DFT-r2SCAN gives BaGa3Si (I4mm) a DOS near EF (about ±0.2 eV) of 0.184 states/eV per atom, a Drude plasma energy ħω_p averaged over directions of 4.676 eV, an intraband plasma energy for polarisation parallel to the basal plane of 5.546 eV, an unscreened plasma frequency along c of 2.018 eV, a mean ρ0 × λ over crystal directions of 24.73 10⁻¹⁶ Ω m² and a ρ0λ within the basal plane of 17.98 10⁻¹⁶ Ω m². DFT-PBEsol predicts that CaSn2 (Cmcm) (remark: doubtful) has a DOS near EF (about ±0.2 eV) of 0.611 states/eV per atom. r2SCAN+rVV10 gives Hf3NbC2Si2 (P3m1) a DOS near EF (about ±0.2 eV) of 0.438 states/eV per atom. PBEsol+SOC predicts that MnFeCoSn (Pmmm) has a DOS near EF (about ±0.2 eV) of 1.004 states/eV per atom, a largest local magnetic moment (spin contribution) of 2.859 Bohr magnetons and a maximum magnitude of the site-projected orbital moment of 0.075 Bohr magnetons. DFT (LDA) predicts that W2Mo4RuIr (Pmmm) has a DOS near EF (about ±0.2 eV) of 1.118 states/eV per atom. DFT-PBEsol predicts that CaAuB (P-6m2) has a DOS near EF (about ±0.2 eV) of 0.616 states/eV per atom, a Drude plasma energy ħω_p averaged over directions of 6.456 eV, an intraband plasma energy for polarisation parallel to the basal plane of 7.501 eV, an unscreened plasma frequency along c of 3.537 eV, a mean ρ0 × λ over crystal directions of 9.008 10⁻¹⁶ Ω m² and a ρ0λ within the basal plane of 7.164 10⁻¹⁶ Ω m². HSE03 predicts that W2MoGeC4 (P3m1) (+1% biaxial strain in the (11-20) plane) has a DOS near EF (about ±0.2 eV) of 0.365 states/eV per atom, a strain energy per atom of 2.716 meV atom⁻¹ and an average of the two in-plane principal stresses (tension taken as positive) of 3.777 GPa. DFT-PBEsol predicts that CaY2Au3 (P4/mmm) has a DOS near EF (about ±0.2 eV) of 0.666 states/eV per atom, a Drude plasma energy ħω_p averaged over directions of 5.158 eV, an intraband plasma energy for polarisation parallel to the basal plane of 5.467 eV, an unscreened plasma frequency along c of 4.475 eV, a mean ρ0 × λ over crystal directions of 12.25 10⁻¹⁶ Ω m² and a ρ0λ within the basal plane of 11.04 10⁻¹⁶ Ω m². DFT-r2SCAN predicts that TaB3 (C2/m) has a DOS near EF (about ±0.2 eV) of 0.155 states/eV per atom. DFT-PBEsol gives Ba2AuAl2 (R-3m) (remark: doubtful) a DOS near EF (about ±0.2 eV) of 0.932 states/eV per atom. vdW-DF-C09 gives ZrNiAl (P6_3/mmc) a DOS near EF (about ±0.2 eV) of 0.538 states/eV per atom. DFT (LDA) gives RbIn2 (Imma) a DOS near EF (about ±0.2 eV) of 0.681 states/eV per atom. SCAN predicts that Ni7Ag (Fm-3m) has a DOS near EF (about ±0.2 eV) of 1.136 states/eV per atom, a spin polarisation near the Fermi level of -78.19 % and a largest local magnetic moment (spin contribution) of 0.819 Bohr magnetons. DFT-HSE06 predicts that ordered ScTe0.5Se0.5 (P-6m2) (ε = +4.5% along [0001], all other strain components zero) has a DOS near EF (about ±0.2 eV) of 0.574 states/eV per atom and a Fermi-surface average of vF of 3.363 10⁵ m/s. GAM predicts that Ti6Al2C (P-62m) (keeping the Ti6Ga2C lattice) has a DOS near EF (about ±0.2 eV) of 0.634 states/eV per atom. DFT-PBEsol predicts that Ta2NiSi2 (Immm) has a DOS near EF (about ±0.2 eV) of 0.248 states/eV per atom, an arithmetic mean of the Voigt and Reuss shear moduli of 139.0 GPa, an E_Hill of 347.2 GPa, a Poisson's ratio (Hill) of 0.249, a polycrystalline P-wave velocity of 6.030 km/s and a speed of sound (shear waves, polycrystal) of 3.484 km/s.